Simulation summary

With LAK with a full core hole on r2SCAN geometries, we obtain for an O atom (neighbours Zn at 1.99 Å (which has 4 O), In at 2.17 Å (5 O), In at 2.28 Å (6 O), In at 2.38 Å (6 O); 2.6 Å from the defect) at an O vacancy (charge +2; the missing O was bonded to 3 In; nearest metals In at 2.4 Å, In at 2.6 Å, In at 2.9 Å, In at 2.9 Å and Zn at 3.2 Å) in In-Ga-Zn oxide (amorphous, 10:1:1 metal atomic ratio) (broadening of 1 eV, energy axis shifted so the ZnO peak matches experiment) (remark: such values missed their lab check; a learned potential made the glass) an O K-edge absorption onset at a cross section of 0.25 Mb of 531.10 eV, an absorption-weighted mean photon energy ⟨E⟩ at the O K edge from 528 to 548 eV of 537.71 eV, an oxygen K-edge absorption peak energy (1st of 2 peaks) of 532.6 eV and an energy position of oxygen K-edge XANES peak 2 of 2 of 538.9 eV.
With HSE06, we obtain for F_N in the TiN(001)/m-HfO2(010)/TiN(001) stack with 3.7 excess O per nm² (outermost electrode layer at interface 1, site coordinated by 5 Ti, 9.4×10¹³ cm⁻²) (remark: one site in one model; only its sign was checked against measurements) a change in electron barrier height, ΔΦ_B,n (positive = higher EWF) of 0.02 eV.
With harmonic transition-state theory on r2SCAN+rVV10//rev-vdW-DF2, we obtain for the reaction Ir(CH2CHCH2)(CO)3* → Ir(CH2CHCH)(CO)3* + H* on Si-terminated IrSi(011) (axes b < a < c) (remark: the same calculation in rev-vdW-DF2 missed its lab check on barriers) a log10(k_f/s⁻¹) at 200 °C of -4.2, a log10(k_f/s⁻¹) at 300 °C of -1.1, a log10(k_f/s⁻¹) at 400 °C of 1.2, a base-10 logarithm of the per-site reverse rate constant in s⁻¹ at 300 °C and unit coverages of 0.6 and a log10 of the reactive sticking coefficient at 300 °C of 0.0.
Calculations on the gas-phase reaction [Y(nPr)3]2 → 2 Y(nPr)3 with PBE0-D3(BJ) (remark: not checked against measurements) yield a reaction enthalpy for dissociation at 298 K of 197.9 kJ/mol and a reaction entropy ΔS_r (298 K, 1 bar) of 172 J/(mol K).
With LDA, we obtain for Cd-substituted perovskite SrTiO3 (1 Cd on Sr sites per 4 formula units) (stress-free, space group Amm2, pseudocubic axes a ≤ b ≤ c) (remark: not checked against measurements; functionals disagree on how polar it is; the cell is polar, so this may be a frozen ferroelectric's response; omits the quantum motion that keeps real SrTiO3 non-polar; includes local shifts around the defects) an ionic polarization calculated from formal charges of 4.5 μC/cm2.
Calculations on a freestanding [100]-oriented nanowire, 0.64 nm in diameter, of nickel monosilicide [Pnma] (14-atom Ni7Si7 repeat unit) with r2SCAN (remark: not checked against measurements; partly reconstructed from the ideal cut; magnetic here, unlike the bulk, perhaps spuriously) yield a per-atom excess energy E_exc vs. bulk (0 K) of 0.899 eV/atom and an energy relative to bulk, normalised to the nominal surface area (T = 0 K) of 1.95 J/m2.
Calculations on GaEt3 adsorbed on bare Ir(111) (coverage 0.98 per nm², reacted: split into GaC2H5 (on Ir) and 2 × C2H5 (on Ir), 2 Ga-C bonds opened) with r2SCAN+rVV10 yield a net atomic (Bader) charge on the original adsorbate atoms of 0.38 e and a change in surface work function due to the adsorbate of -1.08 eV.
With LAK on r2SCAN geometries, we obtain for an H atom (of a hydroxyl; nearest O at 0.968 and 2.42 Å; its O has Zn at 2.07 Å (which has 5 O), In at 2.09 Å (4 O)) at an O vacancy holding two H (charge +2; as one H on metal and a hydroxyl; the missing O was bonded to 2 In, 1 Ga and 1 Zn; nearest metals Zn at 2.0 Å, Ga at 2.1 Å, In at 2.6 Å, In at 2.7 Å and Ga at 3.3 Å) in InGaZnO4 in a low-density amorphous state at 4.75 g/cm³ (remark: such values missed their lab check, which had only other elements; a learned potential made the glass) a ²H C_Q of 0.299 MHz and an EFG asymmetry parameter η of 0.09.
Calculations on an O atom (in Cl3GaHHfO2; bonded to Ga and Hf) of the adsorbed product of the step Ga-O-H* + HfCl4 → Ga-O-HfCl3* + HCl (earlier: GaMe3 binds at O-H and loses Me as CH4, then H2O replaces the grafted group's Me with OH, releasing CH4 (twice)) on α-cristobalite SiO2(101) surface with 4.9 single silanol groups per nm² (surface coverage 0.61 nm⁻²) with r2SCAN on r2SCAN+rVV10 geometries (remark: the product may have lower forms) yield a ground-state Bader charge of O of -1.23 e, a net Bader charge of the core-ionized oxygen atom, core-hole charge included of -0.72 e and a core-hole-induced increase in the adsorbate's Bader electron count (overestimates CT) of 0.15.
Calculations on a symmetric [1-10] tilt grain boundary on the (112) plane of C11b MoSi2 containing Zn in place of Si (areal solute density 1.22 atoms/nm²) with RPBE (remark: not checked against measurements) yield a segregation energy relative to the equivalent site in bulk MoSi2 (negative if bound), most stable site of -0.18 eV.
With r2SCAN-D4//ωB97X-D3(BJ), we obtain for the gas-phase ion-pair formation e⁻ + Si(O)HBr → Si(O)H⁺ (rearranged) + Br⁻ + e⁻ (remark: not checked against measurements) a 0 K thermochemical threshold energy of 7.03 eV.
With PBEsol on r2SCAN+rVV10 geometries, we obtain for a shorted FeCAP made of (001)-oriented Pca21 Hf0.5Zr0.5O2 and W(110) electrodes (8 cation planes thick, ordered alloy, bcc W strained to fit the film, single domain, polarization counted from cubic fluorite, with Si in place of all the outermost cations at its top interface, at the top electrode) (remark: the same calculation in r2SCAN+rVV10 missed its lab check; an interface reacted; includes any change in the interface's bonding) a ΔΦ_B for electrons (P away from electrode − P toward electrode) of 0.45 eV.
With r2SCAN+rVV10, we obtain for a supported Au_2 cluster on 1L HfS2 (1T polytype) (lowest-energy structure found, unreacted with the surface) (remark: this method missed its lab check) an E_form per atom (vs. bulk metal) of 1.84 eV and an average energy per atom needed to remove all atoms of the cluster from the surface to vacuum as free atoms of 1.98 eV.
Calculations on N on O's site in a stack of amorphous SiO2 between Ru(0001) electrodes with 1.1 more O per nm² (2-fold Si-coordinated site in a-SiO2, 6.9 Å from the electrode's outermost plane at interface 1, 10.5×10¹³ cm⁻²) with LAK (remark: one site in one model; a level is partly filled, so the charge isn't a whole one) yield a Bader electron transfer from the defect to the electrode of -0.40 and a Bader partial charge of N of -2.17 e.
Calculations on the reaction Si2H6(g) → Si2H5* + H* (dissociative adsorption) at the two atoms of one dimer (bare Si and bare Si) on clean Si(001)-(2×1) with one subsurface Ga atom just below the reaction site (2.36 nm² supercell) with rev-vdW-DF2//r2SCAN+rVV10 (remark: not checked against measurements) yield an adsorption energy before reaction (negative if bound) of -0.53 eV and a reaction energy ΔE, separated reactants → product of -2.28 eV.
With HSE06 on r2SCAN geometries, we obtain for heavily Ge-doped 4H-SiC (P6_3mc) with 2.78% substitution on the C sublattice (1.3×10²¹ cm⁻³) (neutral dopant in a periodic supercell, quasi-cubic site with 4 Si neighbors, undoped r2SCAN lattice parameters, 3m site symmetry, without SOC) (remark: not checked against measurements; another form is close in energy, and other methods may prefer it; the valence band edge is ill-defined) a calculated mean energy of the second-lowest impurity band in the gap (above the valence band edge) of 0.54 eV, a calculated bottom of the second-lowest impurity band in the gap (above the valence band edge) of 0.23 eV, a calculated top of the second-lowest impurity band in the gap (above the valence band edge) of 0.72 eV, a filling of the second-lowest impurity band in the gap of 100 %, a share on Ge of the second-lowest impurity band in the gap of 27 % and a share on Ge's neighbors of the second-lowest impurity band in the gap of 19 %.
With r2SCAN+rVV10 + harmonic transition-state theory on rescaled r2SCAN geometries and vibrations, we obtain for H diffusing interstitially in hafnium nitride [Fm-3m] (tunneling neglected, 1 bar H2, assuming a dilute solution and no compound formation) (remark: not checked against measurements) a log₁₀ of the permeability Φ (atoms m⁻¹ s⁻¹) at 100 °C of -20.5, a log₁₀ of the permeability Φ (atoms m⁻¹ s⁻¹) at 400 °C of -2.7 and a log₁₀ of the permeability Φ (atoms m⁻¹ s⁻¹) at 800 °C of 5.5.
Calculations on the removal of one surface atom as SiH4(g) on initially bare Si(111), with adatoms and rest atoms (2×2), after adsorbing 5.2 H per nm² (1.53 nm² cell) with r2SCAN+rVV10 (remark: not checked against measurements; a rebuilt layer, which a real surface needn't reach; an upper bound) yield a lowest-energy removal cost among the sites examined, any ligands taken off the surface of 5.21 eV.
Calculations on H interstitial near the amorphous Al2O3/amorphous InGaZnO4 interface (on the a-InGaZnO4 side, 4.5 Å from interface 1, bonds: 1 O at charge +1, 1 Ga at charge -1) with HSE06 (remark: one site in one model; one charge is only metastable; the H stays a proton, with its electrons on the stack's own atoms; its depth differs with its charge; this method missed its lab check; includes rebonding) yield a vertical charge transition level above the VBM of amorphous InGaZnO4 (charge 0 → +1) of 1.65 eV, an ionic relaxation energy in charge state +1 after a vertical transition from charge state 0 of 2.57 eV and a ΔQ (+1/0) of 17.1 amu^½ Å.
Calculations on a (110) slab in vacuum with 3 cation layers cleaved from bulk rock-salt ZnO (space group Fm-3m) (zero adsorbate coverage) with r2SCAN+rVV10 (remark: not checked against measurements) yield an energy of the crystal that it was cut from relative to the bulk wurtzite (P63mc) phase of 148.0 meV per cation.
Calculations on one impact of a neutral 8 eV He atom on pristine W(100) (0° off-normal, 0 K slab, initial line of flight 1.19 Å from W in the top layer and 1.11 Å from W at z = 1.5 Å, depth z positive into the slab from the outermost host atom) with r2SCAN molecular dynamics (remark: one trajectory, not a mean) yield a depth of the projectile at t = 0.7 fs of -3.27 Å, a depth of the projectile at t = 4 fs of -2.62 Å, a depth of the projectile at t = 7.3 fs of -1.97 Å, a depth of the projectile at t = 10.8 fs of -1.32 Å, a depth of the projectile at t = 14.7 fs of -0.70 Å and a depth of the projectile at t = 19.4 fs of -0.26 Å.
Calculations on an isolated system of one neutral calcium atom and one neutral lanthanum atom (for the lowest-energy unrestricted determinant found) with scalar-relativistic PBE0 (remark: unlike r2SCAN's) yield a 2M_S at R = 0.4 Å of 3, a 2M_S at R = 0.45 Å of 3 and a 2M_S at R = 2.2 Å of 1.
With PBEsol, we obtain for chemical (antisite) disorder in niobium disilicide [P6222] (long-range atomic order 0.90, ordered limit 1, random limit 0) a typical nearest-neighbour Nb–Nb separation of 3.20 Å, a typical distance d(Nb–Si) to the closest Si atom of 2.60 Å and a typical nearest-neighbour Si–Si separation of 2.56 Å.
With r2SCAN-D4//PBE0-D3(BJ), we obtain for the gas-phase reaction TaH5 + H2O → TaH4(OH) + H2 (remark: not checked against measurements) a ΔH(298 K) of reaction of -204.4 kJ/mol.